* tetragonal Tl2HgSnSe4 in I-42m, temperature: 300, carriers: holes, doping: 19: DFT (r2SCAN) electronic permittivity, as AMSET was given it 9.3